Computed values

* low-density amorphous InGaZnO4 (5.53 g/cm³), O atom (bonded to 1 Ga and 2 Zn; 3.63 Å from the defect) at an O vacancy (charge +2; the missing O was bonded to 2 Ga and 2 Zn; nearest metals Zn at 2.1 Å, Ga at 2.3 Å, Ga at 2.4 Å, Zn at 2.4 Å and Ga at 2.9 Å): DFT-r2SCAN (remark: such values missed their lab check; a learned potential made the glass) C_Q (e²qQ/h) of ¹⁷O 5.39 MHz, electric field gradient asymmetry parameter 0.84